Within r2SCAN meta-GGA, Li7Mg5Ni4Ag2 (Cm) (+1% biaxial strain in the (001) plane) is found to have a density of states within about 0.4 eV of the Fermi level of 0.398 states/eV per atom, an energy relative to the unstrained cell of 0.993 meV/atom and a mean in-plane stress, positive in tension of 1.038 GPa. Ti2Ru2CoCuAl2 (P-4m2) (P-4m2 order with 67% unlike pairs) was studied in SOGGA, where its density of states within about 0.4 eV of the Fermi level equals 0.404 states/eV per atom and its energy relative to the P-4m2 order with 100% unlike pairs equals -25.83 meV/atom. Within DFT (PBEsol), CrPt (P4/mmm) (ε_[001] = -3%, uniaxial) is found to have a density of states within about 0.4 eV of the Fermi level of 1.001 states/eV per atom, a largest spin moment on one atom of 1.803 μB, an energy relative to the unstrained cell of 14.23 meV/atom and a uniaxial stress, positive in tension of -10.36 GPa. In the lab, unstrained CrPt (CuAu (L1_0) type, P4/mmm) shows an ordered moment of 2.24 μB (for Cr, 298 K, neutron diffraction). Ba$_{3}$Ta$_{2}$CrO$_{9}$ (P$\bar{3}$m1) (under uniaxial strain of +2% in the [0001] direction, other dimensions fixed) was studied in HSE06 hybrid DFT, where its density of states within about 0.4 eV of the Fermi level equals 0.111 states/eV per atom, its spin polarisation near the Fermi level equals -88.41 % and its largest spin moment on one atom equals 2.459 μB. Within DFT (PBEsol), Cr$_{3}$W$_{6}$Mo$_{2}$ (C2/m) is found to have a density of states within about 0.4 eV of the Fermi level of 0.721 states/eV per atom, a shear modulus (Hill average) of 135.4 GPa, a Young's modulus (Hill average) of 352.5 GPa, a Poisson's ratio (Hill average) of 0.302, a longitudinal speed of sound in a polycrystal of 5.627 km/s and a transverse speed of sound in a polycrystal of 2.998 km/s. Within DFT (PBEsol), Pd$_{7}$Co (I4/mmm) (remark: not the ground state) is found to have a density of states within about 0.4 eV of the Fermi level of 1.617 states/eV per atom, a largest spin moment on one atom of 2.131 μB and a highest zone-centre vibration of the computed cell of 252.9 cm⁻¹. CaCoNiSi2 (Imma) was studied in DFT-LDA, where its density of states within about 0.4 eV of the Fermi level equals 0.623 states/eV per atom. BaScP2O8 (P-3m1) was studied in PBEsol+SOC, where its density of states within about 0.4 eV of the Fermi level equals 0.659 states/eV per atom.